Calculations on Hf3TiTa4Cr4 in #10 with SevenNet-0 (machine-learned potential) yield an incompressibility of 173 GPa.
Calculations on Sb_Sn (next to 6 Se) in TaSn2SSe5 in #156 (1 of 8 replaced) with r2SCAN+D3(BJ) yield a N(E) within ~0.4 eV of E_F of 0.283 states/eV per atom.